Relaxed structures from a DFT study of these cases:
- S on Si's site with added H near the interface of SiO2 on Si0.75Ge0.25(001) strained to Si
- S on Si's site near the interface of SiO2 on Si0.75Ge0.25(001) strained to Si

They can include metastable forms and reference structures, such as a clean host or a free molecule. Learned potentials proposed many of the starting structures, and made any amorphous part.

A periodic cell (Ge20H6O69SSi112, charge -2), relaxed in r2SCAN:
208
Lattice="10.8886 0 0 0 10.8886 0 0.5327 0.1803 30.2467" pbc="T T T"
O 2.817 8.228 0.115
O 8.331 2.737 0.22
Si 1.662 7.138 0.594
Si 3.936 9.34 0.632
Si 1.295 1.321 0.724
Si 4.4 4.136 0.656
Si 7.26 1.599 0.767
Si 9.438 3.802 0.843
Si 7.46 7.415 0.775
Si 9.147 9.131 0.756
Si 2.808 5.444 1.842
Si 5.573 8.234 1.943
Si 2.833 0.063 1.967
Si 8.325 5.548 1.961
Si 0.095 8.231 1.965
Si 5.69 2.799 2.058
Si 8.293 10.877 2.093
Si 0.039 2.632 2.179
Si 4.212 1.438 3.318
Si 1.502 4.096 3.31
Si 4.192 6.814 3.257
Si 1.473 9.578 3.338
Si 7.009 4.185 3.397
Si 9.692 6.842 3.367
Si 6.85 9.58 3.403
Si 9.598 1.314 3.527
Si 2.862 8.199 4.641
Si 2.875 2.792 4.69
Ge 0.119 5.435 4.744
Ge 5.523 5.474 4.734
Si 8.295 8.22 4.681
Ge 5.492 0.043 4.778
Si 8.3 2.794 4.775
Ge 0.116 10.846 4.83
Ge 1.518 1.431 6.14
Si 4.176 4.107 6.149
Ge 1.514 6.868 6.119
Ge 6.944 6.883 6.134
Si 4.133 9.525 6.134
Ge 6.91 1.448 6.167
Si 9.639 4.098 6.178
Si 9.588 9.509 6.176
Si 5.518 2.782 7.544
Si 10.998 2.76 7.528
Si 2.839 5.461 7.51
Si 8.277 5.455 7.511
Si 5.514 8.216 7.505
Si 10.968 8.182 7.513
Si 2.83 10.895 7.522
Si 8.272 10.917 7.526
Si 4.16 1.406 8.874
Si 9.607 1.432 8.883
Si 1.511 4.077 8.876
Si 6.918 4.114 8.889
Si 9.62 6.824 8.867
Si 4.149 6.866 8.86
Si 1.447 9.546 8.865
Si 6.884 9.565 8.866
Ge 5.473 5.447 10.247
Ge 10.983 5.415 10.233
Si 2.815 8.227 10.241
Si 8.252 8.192 10.185
Si 2.858 2.751 10.284
Si 8.275 2.794 10.29
Ge 5.499 10.929 10.27
Ge 10.965 10.93 10.252
Ge 6.862 6.873 11.614
Si 9.539 9.558 11.567
Ge 1.488 1.409 11.707
Ge 6.875 1.451 11.702
Si 4.17 4.086 11.728
Si 9.655 4.103 11.712
Ge 1.509 6.777 11.655
Si 4.113 9.586 11.672
Si 10.888 8.162 12.835
Si 8.232 5.486 12.966
Si 5.48 8.243 12.988
Si 8.205 10.854 12.989
Si 11.022 2.777 13.098
Si 2.842 5.412 13.124
Si 2.803 10.891 13.143
Si 5.54 2.815 13.171
S 9.354 7.09 14.097
Si 9.607 1.299 14.265
Si 1.374 9.336 14.312
Si 4.228 6.876 14.384
Si 6.807 9.565 14.392
Si 1.458 4.127 14.546
Si 7.043 4.157 14.53
Si 4.156 1.441 14.571
Si 10.889 10.706 15.553
Si 8.426 2.641 15.768
Ge 5.758 5.717 15.835
Si 2.723 8.048 15.753
Si 8.152 8.245 15.751
Ge 5.533 10.921 15.923
Si 2.996 2.981 15.955
Ge 10.984 5.412 16.033
O 1.13 0.736 16.313
Si 9.436 9.68 17.047
Si 10.168 3.478 17.114
Si 4.243 4.559 17.112
Si 3.913 9.553 17.071
Si 7.321 1.106 17.158
Si 1.839 6.393 17.247
Si 0.874 1.85 17.465
O 2.37 2.501 17.455
Ge 6.934 7.143 17.498
O 8.372 10.81 17.628
O 3.181 5.603 17.814
H 3.027 10.45 17.866
O 5.098 3.849 18.307
O 10.03 8.875 18.355
O 6.896 1.92 18.521
H 9.707 3.683 18.507
O 1.194 7.151 18.565
Si 5.315 8.523 18.587
O 0.48 1.036 18.82
Si 6.392 3.34 19.108
O 7.593 4.437 19.148
O 9.625 6.368 19.221
Si 10.672 7.621 19.171
Si 8.04 5.996 19.365
O 5.909 9.828 19.43
O 4.748 7.519 19.774
Si 10.995 1.178 20.373
O 5.899 3.101 20.621
O 9.392 1.132 20.698
O 11.008 8.139 20.677
O 0.713 2.575 20.893
Si 5.655 10.396 20.925
O 4.676 0.788 21.02
O 7.749 6.309 20.959
O 0.747 10.755 21.091
O 3.302 2.98 21.232
Si 4.57 7.671 21.374
Si 4.756 2.344 21.463
O 7.071 10.871 21.52
O 1.617 4.955 21.629
Si 10.942 9.409 21.664
Si 8.616 0.251 21.826
Si 1.819 3.335 21.779
O 3.046 7.277 21.758
O 4.953 9.199 21.781
O 9.37 9.712 21.942
O 5.529 6.672 22.203
Si 7.028 6.113 22.397
Si 2.35 6.058 22.559
O 7.006 4.558 22.878
O 5.235 2.529 23.005
O 0.799 9.098 23.055
O 8.713 1.02 23.238
O 1.569 2.813 23.288
O 3.503 5.237 23.344
O 7.712 6.976 23.591
O 1.353 6.634 23.688
Si 6.221 3.509 23.842
H 2.007 3.24 24.032
Si 0.675 7.999 24.222
O 10.03 7.683 24.518
Si 8.109 1.226 24.714
O 7.219 2.578 24.704
O 5.356 4.371 24.905
Si 3.939 5.133 24.888
Si 8.569 7.208 24.945
O 7.219 10.81 25.131
O 2.759 4.234 25.549
O 4.066 6.596 25.547
O 1.364 8.547 25.556
O 9.36 1.45 25.712
O 8.668 5.802 25.757
O 7.967 8.38 25.898
O 5.455 8.851 25.938
H 2.809 10.567 26.032
Si 6.9 9.578 26.15
O 0.77 2.724 26.382
Si 4.569 7.679 26.649
Si 2.149 9.423 26.669
Si 10.172 2.248 26.859
Si 2.046 3.597 26.856
O 9.351 3.61 27.198
Si 8.967 5.189 27.231
O 3.279 8.416 27.292
O 3.129 2.642 27.571
O 6.936 10.22 27.64
O 5.295 4.181 27.652
O 5.44 6.853 27.742
O 1.643 4.813 27.825
O 1.106 9.974 27.773
O 10.198 6.039 27.882
O 5.379 1.473 27.962
O 10.363 1.198 28.075
O 7.618 5.358 28.093
Si 4.579 2.846 28.26
Si 6.032 5.464 28.348
Si 6.163 0.264 28.727
Si 0.582 5.567 28.79
Si 11.042 10.792 28.803
O 9.934 9.781 29.412
O 1.377 6.78 29.494
O 5.111 10.221 29.526
H 7.695 7.363 29.586
O 7.23 0.977 29.693
O 4.43 3.145 29.839
O 10.901 4.495 29.838
O 5.751 5.397 29.941
H 2.34 2.47 29.995
O 1 0.393 30.075

A periodic cell (Ge20H6O69SSi112, charge -1, net moment 1 μB), relaxed in r2SCAN:
208
Lattice="10.8886 0 0 0 10.8886 0 0.5327 0.1803 30.2467" pbc="T T T"
O 2.802 8.225 0.132
O 8.317 2.734 0.23
Si 4.388 4.133 0.643
Si 1.647 7.13 0.591
Si 3.926 9.339 0.626
Si 1.278 1.312 0.713
Si 9.133 9.129 0.747
Si 7.244 1.591 0.76
Si 9.428 3.803 0.835
Si 7.442 7.41 0.765
Si 2.796 5.439 1.841
Si 5.563 8.23 1.943
Si 2.819 0.064 1.964
Si 8.308 5.549 1.96
Si 0.081 8.228 1.962
Si 5.673 2.794 2.052
Si 8.279 10.874 2.092
Si 10.917 2.63 2.175
Si 4.197 1.436 3.32
Si 1.484 4.096 3.312
Si 4.181 6.807 3.256
Si 1.456 9.579 3.336
Si 6.988 4.181 3.394
Si 9.676 6.841 3.37
Si 6.834 9.58 3.404
Si 9.589 1.31 3.521
Si 2.848 8.199 4.643
Si 2.858 2.791 4.699
Ge 0.107 5.438 4.747
Ge 5.509 5.472 4.736
Si 8.275 8.22 4.697
Ge 5.482 0.047 4.782
Si 8.288 2.79 4.774
Ge 0.104 10.847 4.833
Ge 1.501 1.427 6.145
Ge 1.501 6.867 6.12
Ge 6.919 6.878 6.141
Si 4.121 9.528 6.134
Ge 6.9 1.447 6.169
Si 4.164 4.107 6.153
Si 9.63 4.097 6.176
Si 9.578 9.512 6.184
Si 5.511 2.783 7.548
Si 10.987 2.763 7.537
Si 2.826 5.467 7.52
Si 8.265 5.456 7.514
Si 5.497 8.22 7.518
Si 10.964 8.186 7.519
Si 2.818 10.898 7.528
Si 8.261 10.924 7.535
Si 4.152 1.407 8.876
Si 9.597 1.437 8.897
Si 1.499 4.079 8.887
Si 6.906 4.119 8.897
Si 9.613 6.823 8.867
Si 4.131 6.868 8.885
Si 1.436 9.549 8.877
Si 6.875 9.567 8.872
Ge 10.972 5.418 10.24
Si 8.247 8.193 10.188
Si 2.853 2.753 10.29
Si 8.263 2.801 10.3
Ge 5.47 5.451 10.257
Si 2.789 8.23 10.273
Ge 5.492 10.931 10.273
Ge 10.963 10.936 10.262
Ge 6.861 6.877 11.621
Si 9.531 9.562 11.571
Ge 1.487 1.411 11.714
Ge 6.864 1.454 11.702
Si 4.167 4.09 11.732
Si 9.653 4.106 11.721
Ge 1.474 6.774 11.683
Si 4.109 9.592 11.678
Si 10.875 8.194 12.872
Si 8.215 5.481 12.981
Si 5.48 8.25 12.993
Si 8.202 10.869 12.988
Si 11.027 2.782 13.108
Si 2.839 5.415 13.133
Si 5.535 2.816 13.176
Si 2.808 10.9 13.151
S 9.357 7.075 14.137
Si 9.611 1.302 14.27
Si 1.392 9.345 14.335
Si 4.234 6.876 14.387
Si 6.804 9.58 14.386
Si 7.039 4.144 14.542
Si 4.16 1.444 14.581
Si 1.469 4.123 14.56
Si 10.912 10.725 15.561
Si 8.181 8.275 15.72
Si 8.437 2.64 15.78
Ge 5.77 5.721 15.831
Si 2.738 8.046 15.766
Ge 5.54 10.925 15.931
Si 3.008 2.985 15.967
Ge 11.013 5.413 16.049
O 1.15 0.77 16.3
Si 10.178 3.486 17.123
Si 4.263 4.561 17.116
Si 3.932 9.55 17.079
Si 9.471 9.689 17.052
Si 7.332 1.101 17.167
Si 1.864 6.394 17.266
Si 0.888 1.862 17.476
O 2.384 2.513 17.468
Ge 6.981 7.136 17.472
O 8.375 10.789 17.619
O 3.212 5.609 17.822
H 3.044 10.44 17.878
O 5.128 3.837 18.289
O 10.048 8.86 18.344
O 6.919 1.911 18.531
H 9.716 3.693 18.514
O 1.22 7.153 18.578
Si 5.361 8.528 18.577
O 0.48 1.026 18.81
Si 6.412 3.335 19.111
O 7.611 4.435 19.136
O 9.652 6.361 19.22
Si 10.694 7.618 19.181
Si 8.068 5.987 19.366
O 5.939 9.839 19.413
O 4.813 7.506 19.753
Si 11.003 1.181 20.369
O 5.909 3.11 20.618
O 9.4 1.138 20.693
O 11.017 8.145 20.681
O 0.726 2.582 20.865
O 7.762 6.304 20.95
Si 5.668 10.403 20.911
O 4.688 0.794 20.997
O 0.756 10.76 21.087
O 3.311 2.983 21.219
Si 4.596 7.666 21.353
Si 4.764 2.346 21.456
O 7.079 10.881 21.513
O 1.627 4.96 21.609
O 3.069 7.268 21.717
Si 10.949 9.418 21.669
Si 8.624 0.258 21.824
Si 1.827 3.341 21.762
O 4.962 9.2 21.751
O 9.375 9.718 21.935
O 5.548 6.677 22.198
Si 7.044 6.109 22.394
Si 2.365 6.063 22.535
O 7.014 4.556 22.876
O 5.241 2.527 22.998
O 0.798 9.111 23.062
O 8.719 1.025 23.237
O 1.567 2.815 23.267
O 3.511 5.24 23.33
O 7.737 6.974 23.58
O 1.372 6.648 23.662
Si 6.224 3.509 23.838
H 1.998 3.239 24.016
Si 0.687 7.999 24.219
O 10.049 7.666 24.532
Si 8.108 1.226 24.711
O 7.219 2.578 24.703
O 5.355 4.369 24.899
Si 3.938 5.133 24.876
Si 8.579 7.204 24.942
O 7.217 10.808 25.124
O 2.756 4.235 25.539
O 4.063 6.593 25.543
O 1.38 8.542 25.555
O 9.355 1.443 25.715
O 8.658 5.798 25.758
O 7.972 8.38 25.889
O 5.457 8.844 25.929
Si 6.9 9.574 26.139
H 2.806 10.574 26.054
O 0.765 2.723 26.37
Si 4.57 7.675 26.642
Si 2.152 9.417 26.675
Si 2.04 3.597 26.842
Si 10.17 2.244 26.853
O 9.351 3.605 27.204
Si 8.959 5.183 27.228
O 3.285 8.414 27.298
O 3.119 2.641 27.565
O 6.928 10.213 27.633
O 5.29 4.175 27.651
O 5.442 6.849 27.736
O 1.634 4.809 27.818
O 1.102 9.953 27.784
O 10.185 6.037 27.886
O 5.367 1.468 27.963
O 10.37 1.196 28.074
O 7.614 5.346 28.101
Si 4.567 2.842 28.252
Si 6.027 5.459 28.34
Si 6.154 0.256 28.716
Si 0.573 5.561 28.78
Si 11.034 10.782 28.797
O 9.915 9.779 29.409
O 1.366 6.773 29.495
O 5.104 10.214 29.525
H 7.68 7.36 29.576
O 7.219 0.966 29.692
O 4.413 3.142 29.835
O 10.896 4.493 29.839
O 5.739 5.397 29.937
H 2.324 2.455 29.981
O 0.978 0.375 30.087

A periodic cell (Ge20H6O69SSi112, charge +1, net moment 1 μB), relaxed in r2SCAN:
208
Lattice="10.8886 0 0 0 10.8886 0 0.5327 0.1803 30.2467" pbc="T T T"
O 2.831 8.19 0.145
O 8.345 2.705 0.242
Si 4.42 4.115 0.628
Si 1.671 7.097 0.581
Si 3.949 9.315 0.616
Si 1.295 1.273 0.699
Si 7.471 7.369 0.744
Si 9.157 9.096 0.732
Si 7.266 1.563 0.751
Si 9.462 3.774 0.824
Si 2.829 5.412 1.833
Si 5.599 8.197 1.922
Si 2.841 0.033 1.958
Si 5.701 2.766 2.042
Si 8.341 5.518 1.953
Si 0.112 8.197 1.951
Si 8.309 10.843 2.078
Si 0.069 2.606 2.166
Si 4.225 6.769 3.239
Si 4.236 1.395 3.307
Si 1.525 4.064 3.303
Si 1.488 9.544 3.327
Si 7.022 4.144 3.382
Si 9.725 6.795 3.36
Si 6.872 9.541 3.388
Si 9.634 1.268 3.499
Si 2.893 8.164 4.632
Si 2.899 2.751 4.691
Ge 0.165 5.398 4.744
Ge 5.555 5.439 4.721
Si 8.32 8.177 4.686
Si 8.335 2.747 4.759
Ge 0.143 10.811 4.821
Ge 5.529 10.901 4.769
Ge 1.543 1.382 6.126
Si 4.218 4.067 6.133
Ge 1.567 6.821 6.107
Ge 6.97 6.829 6.119
Si 4.176 9.49 6.118
Ge 6.955 1.4 6.152
Si 9.69 4.041 6.16
Si 9.632 9.463 6.167
Si 0.152 2.702 7.539
Si 5.572 2.745 7.527
Si 2.903 5.435 7.519
Si 8.329 5.415 7.491
Si 0.143 8.139 7.501
Si 5.571 8.185 7.497
Si 2.867 10.863 7.509
Si 8.314 10.871 7.518
Si 4.207 1.37 8.848
Si 9.676 6.778 8.846
Si 9.665 1.334 8.897
Si 1.546 4.05 8.861
Si 6.984 4.066 8.871
Si 4.25 6.817 8.885
Si 1.504 9.492 8.859
Si 6.929 9.533 8.868
Si 2.909 2.728 10.247
Ge 11.031 5.386 10.225
Si 2.895 8.194 10.238
Si 8.316 8.155 10.172
Si 8.319 2.711 10.259
Ge 5.621 5.422 10.271
Ge 11.025 10.82 10.285
Ge 5.538 10.903 10.255
Ge 1.561 1.345 11.647
Si 9.707 4.016 11.645
Ge 1.575 6.753 11.611
Si 9.588 9.442 11.634
Ge 6.912 1.4 11.689
Si 4.261 4.056 11.661
Ge 7.013 6.852 11.676
Si 4.185 9.555 11.672
Si 11.009 8.071 12.918
Si 11.06 2.672 13.018
Si 2.965 5.422 13.035
Si 8.376 5.385 12.997
Si 5.577 8.234 12.993
Si 8.23 10.805 12.986
Si 5.572 2.794 13.144
Si 2.864 10.889 13.123
Si 9.603 1.281 14.24
Si 1.626 3.997 14.328
S 9.774 6.683 14.28
Si 1.385 9.429 14.332
Si 4.284 6.888 14.362
Si 6.859 9.552 14.436
Si 7.004 4.185 14.505
Si 4.196 1.434 14.561
Si 10.856 10.756 15.614
Si 8.367 2.667 15.67
Ge 0.314 5.326 15.73
Si 2.835 8.2 15.672
Ge 5.774 5.766 15.859
Ge 5.589 10.945 15.92
Si 3.045 2.976 15.956
Si 8.104 8.387 15.994
O 1.033 0.925 16.283
Si 10.05 3.647 16.946
Si 4.186 4.641 17.091
Si 1.803 6.661 17.073
Si 3.942 9.663 17.094
Si 7.285 1.236 17.171
Si 9.371 9.857 17.189
Si 0.798 2.03 17.448
O 2.31 2.632 17.439
O 2.966 5.635 17.595
Ge 6.846 7.207 17.582
O 8.416 0.197 17.747
H 2.977 10.593 17.74
H 9.616 4.134 18.264
O 6.718 2.111 18.414
O 4.965 4.097 18.409
O 1.024 7.267 18.352
O 9.959 9.056 18.491
Si 5.244 8.589 18.666
O 11.18 1.246 18.762
Si 6.271 3.485 19.138
O 7.523 4.526 19.171
O 9.552 6.48 19.189
Si 10.6 7.728 19.178
Si 7.981 6.077 19.425
O 5.886 9.87 19.482
O 4.625 7.584 19.802
Si 10.915 1.263 20.363
O 5.821 3.148 20.63
O 9.329 1.199 20.728
O 11.076 8.156 20.657
O 0.665 2.639 20.88
O 4.641 0.819 21.041
O 7.736 6.376 21.006
Si 5.625 10.432 20.992
O 0.708 10.802 20.965
O 3.242 2.999 21.256
Si 4.512 7.705 21.425
Si 4.697 2.374 21.494
O 1.573 5 21.639
Si 10.949 9.459 21.619
O 7.043 10.905 21.571
Si 8.598 0.265 21.85
Si 1.763 3.38 21.801
O 2.994 7.32 21.805
O 4.925 9.225 21.826
O 9.365 9.726 21.853
O 5.488 6.681 22.191
Si 6.987 6.138 22.436
Si 2.296 6.091 22.594
O 6.98 4.574 22.871
O 5.2 2.553 23.021
O 0.797 9.173 23.016
O 8.741 0.972 23.285
O 1.483 2.847 23.296
O 3.451 5.258 23.361
O 7.653 6.998 23.631
O 1.292 6.687 23.701
Si 6.206 3.523 23.848
H 1.943 3.235 24.048
Si 0.638 8.079 24.197
O 9.978 7.797 24.461
Si 8.087 1.215 24.736
O 7.212 2.578 24.683
O 5.346 4.396 24.905
Si 3.912 5.129 24.897
Si 8.563 7.243 24.949
O 7.177 10.809 25.14
O 2.754 4.191 25.544
O 1.326 8.623 25.533
O 4.021 6.586 25.571
O 8.737 5.832 25.741
O 9.313 1.436 25.765
O 7.945 8.376 25.933
O 5.426 8.842 25.945
H 2.814 10.606 26.052
Si 6.87 9.569 26.151
O 0.752 2.692 26.389
Si 4.529 7.68 26.656
Si 2.133 9.458 26.658
Si 2.028 3.569 26.846
Si 10.149 2.246 26.878
O 9.353 3.625 27.214
Si 8.966 5.204 27.218
O 3.238 8.427 27.289
O 3.103 2.624 27.591
O 6.92 10.202 27.647
O 5.266 4.177 27.652
O 1.623 4.803 27.798
O 5.389 6.857 27.767
O 1.097 9.997 27.781
O 10.171 6.045 27.933
O 5.373 1.47 27.965
O 7.591 5.375 28.042
O 10.342 1.214 28.122
Si 4.561 2.836 28.25
Si 6.011 5.465 28.323
Si 6.153 0.255 28.712
Si 0.58 5.547 28.775
Si 11.018 10.787 28.801
O 9.916 9.751 29.402
O 1.385 6.749 29.499
O 5.102 10.217 29.53
H 7.725 7.311 29.556
O 7.225 0.949 29.695
O 4.425 3.124 29.842
O 10.936 4.465 29.844
O 5.771 5.378 29.934
H 2.354 2.391 29.953
O 0.946 0.344 30.122

A periodic cell (Ge20H6O69SSi112), relaxed in r2SCAN:
208
Lattice="10.8886 0 0 0 10.8886 0 0.5327 0.1803 30.2467" pbc="T T T"
O 2.793 8.224 0.14
O 8.309 2.736 0.232
Si 4.378 4.134 0.62
Si 1.635 7.126 0.576
Si 3.921 9.343 0.61
Si 1.263 1.308 0.693
Si 7.232 1.589 0.743
Si 7.428 7.409 0.741
Si 9.123 9.13 0.727
Si 9.422 3.808 0.818
Si 2.788 5.44 1.83
Si 2.81 0.07 1.95
Si 8.296 5.555 1.947
Si 0.072 8.23 1.948
Si 5.558 8.231 1.931
Si 5.662 2.794 2.036
Si 8.271 10.877 2.079
Si 10.913 2.636 2.162
Si 4.176 6.804 3.244
Si 4.19 1.437 3.31
Si 1.472 4.104 3.306
Si 1.446 9.586 3.322
Si 6.974 4.183 3.379
Si 9.666 6.844 3.359
Si 6.825 9.585 3.393
Si 9.588 1.31 3.505
Si 2.841 8.204 4.637
Si 2.85 2.794 4.697
Ge 0.104 5.449 4.739
Ge 5.506 5.476 4.728
Si 8.265 8.225 4.702
Ge 5.48 0.056 4.775
Si 8.284 2.79 4.764
Ge 0.1 10.852 4.824
Ge 1.491 1.428 6.138
Si 4.162 4.113 6.146
Ge 1.496 6.871 6.111
Ge 6.905 6.878 6.135
Si 4.12 9.537 6.123
Ge 6.897 1.45 6.161
Si 9.63 4.102 6.162
Si 9.578 9.521 6.18
Si 8.261 0.049 7.536
Si 5.516 2.791 7.545
Si 10.988 2.773 7.535
Si 2.826 5.48 7.519
Si 8.264 5.466 7.51
Si 5.497 8.231 7.517
Si 10.971 8.196 7.519
Si 2.817 10.909 7.526
Si 4.157 1.414 8.874
Si 9.6 1.447 8.9
Si 1.497 4.09 8.888
Si 6.904 4.13 8.898
Si 9.619 6.827 8.864
Si 4.133 6.874 8.894
Si 1.436 9.562 8.882
Si 6.876 9.579 8.872
Ge 10.977 5.431 10.243
Si 8.252 8.203 10.187
Ge 10.971 0.061 10.266
Si 2.859 2.763 10.29
Si 8.265 2.812 10.304
Ge 5.482 5.467 10.264
Si 2.787 8.241 10.286
Ge 5.498 10.943 10.273
Ge 6.874 6.888 11.627
Si 9.539 9.573 11.57
Ge 1.496 1.421 11.715
Ge 6.867 1.464 11.701
Si 4.176 4.102 11.729
Si 9.661 4.117 11.721
Ge 1.468 6.783 11.691
Si 4.118 9.604 11.679
Si 10.883 8.22 12.885
Si 8.222 5.492 12.989
Si 5.492 8.264 12.995
Si 8.21 10.884 12.987
Si 11.04 2.793 13.111
Si 2.848 5.429 13.135
Si 5.546 2.83 13.178
Si 2.821 10.916 13.153
S 9.378 7.078 14.15
Si 9.621 1.313 14.271
Si 1.409 9.363 14.344
Si 4.246 6.888 14.388
Si 6.816 9.594 14.386
Si 7.048 4.152 14.549
Si 4.174 1.457 14.584
Si 1.486 4.13 14.562
Si 10.928 10.745 15.565
Si 8.202 8.297 15.715
Si 8.451 2.651 15.785
Ge 5.784 5.735 15.831
Si 2.753 8.059 15.767
Ge 5.554 10.938 15.931
Si 3.023 2.996 15.973
Ge 11.034 5.417 16.05
O 1.164 0.803 16.286
Si 10.19 3.5 17.129
Si 4.278 4.572 17.119
Si 3.947 9.563 17.077
Si 9.493 9.707 17.058
Si 7.344 1.112 17.17
Si 1.878 6.409 17.268
Si 0.902 1.876 17.481
O 2.398 2.528 17.471
Ge 7.006 7.145 17.465
O 8.384 10.796 17.613
O 3.225 5.623 17.816
H 3.056 10.455 17.87
O 5.145 3.85 18.285
O 10.062 8.868 18.342
O 6.931 1.923 18.528
H 9.725 3.715 18.516
O 1.232 7.166 18.575
Si 5.381 8.543 18.572
O 0.483 1.023 18.799
Si 6.425 3.346 19.114
O 7.625 4.445 19.128
O 9.667 6.371 19.216
Si 10.708 7.629 19.188
Si 8.086 5.993 19.369
O 5.954 9.856 19.401
O 4.834 7.513 19.737
Si 11.011 1.188 20.363
O 5.92 3.119 20.617
O 9.408 1.148 20.685
O 11.032 8.157 20.683
O 0.737 2.594 20.837
O 7.772 6.311 20.946
Si 5.676 10.416 20.903
O 4.695 0.805 20.984
O 0.765 10.77 21.084
O 3.319 2.996 21.204
Si 4.604 7.673 21.339
Si 4.768 2.356 21.45
O 7.086 10.892 21.506
O 1.631 4.972 21.591
Si 1.832 3.353 21.744
O 3.076 7.275 21.694
O 4.969 9.208 21.733
Si 10.957 9.431 21.671
Si 8.63 0.269 21.817
O 9.381 9.728 21.926
O 5.553 6.683 22.183
Si 7.046 6.115 22.389
Si 2.371 6.073 22.518
O 7.015 4.563 22.87
O 5.24 2.534 22.992
O 0.799 9.126 23.068
O 8.724 1.034 23.231
O 1.565 2.822 23.245
O 3.516 5.249 23.315
O 1.384 6.661 23.648
O 7.732 6.982 23.575
Si 6.223 3.516 23.832
H 1.998 3.242 23.995
Si 0.689 8.002 24.214
O 10.051 7.657 24.52
Si 8.104 1.231 24.702
O 7.218 2.584 24.699
O 5.353 4.377 24.894
Si 3.936 5.139 24.862
Si 8.58 7.208 24.934
O 7.213 10.813 25.112
O 2.752 4.24 25.524
O 4.055 6.597 25.537
O 1.371 8.536 25.561
O 9.347 1.441 25.716
O 8.649 5.802 25.753
O 7.978 8.386 25.882
O 5.458 8.844 25.915
H 2.792 10.58 26.041
Si 6.9 9.576 26.122
O 0.759 2.725 26.359
Si 4.567 7.681 26.629
Si 2.149 9.42 26.666
Si 10.165 2.248 26.844
Si 2.034 3.6 26.822
O 9.348 3.608 27.204
Si 8.95 5.184 27.219
O 3.289 8.425 27.293
O 3.11 2.644 27.551
O 5.284 4.176 27.644
O 6.924 10.212 27.622
O 5.437 6.853 27.729
O 1.629 4.809 27.806
O 1.106 9.955 27.788
O 10.175 6.04 27.884
O 5.359 1.469 27.956
O 10.369 1.202 28.072
O 7.609 5.347 28.101
Si 4.558 2.844 28.235
Si 6.021 5.463 28.326
Si 6.149 0.256 28.696
Si 0.568 5.561 28.761
Si 11.025 10.782 28.785
O 9.901 9.776 29.395
O 1.358 6.774 29.485
O 5.101 10.215 29.516
H 7.669 7.363 29.553
O 7.213 0.962 29.681
O 4.399 3.141 29.823
O 10.897 4.497 29.834
O 5.728 5.402 29.927
H 2.31 2.439 29.951
O 0.948 0.364 30.098
